## rhombohedral CaZr<sub>2</sub>Ge<sub>2</sub>O<sub>6</sub>(BO<sub>3</sub>)<sub>2</sub> in R-3, rhombohedral, temperature: 300
hybrid DFT (HSE06) results
HSE06 lattice thermal conductivity κ<sub>lat</sub> in the c direction at 300 K from the phonon Boltzmann equation: 4.29 W/(m·K)

## tetragonal Ag<sub>2</sub>ZnGeTe<sub>4</sub> in I-4, tetragonal, temperature: 300
hybrid DFT (HSE06) results
HSE06 lattice thermal conductivity κ<sub>lat</sub> in the c direction at 300 K from the phonon Boltzmann equation: 1.61 W/(m·K)

## zircon-type scandium vanadate in I4<sub>1</sub>/amd, tetragonal, temperature: 300
hybrid DFT (HSE06) results
HSE06 lattice thermal conductivity κ<sub>lat</sub> in the c direction at 300 K from the phonon Boltzmann equation: 3.52 W/(m·K)

## wurtzite AlN in P63mc, temperature: 300
hybrid DFT (HSE06) results
HSE06 lattice thermal conductivity κ<sub>lat</sub> in the c direction at 300 K from the phonon Boltzmann equation: 312.25 W/(m·K)
experiment: thermal conductivity 180 W/(m K) (wurtzite, ceramic)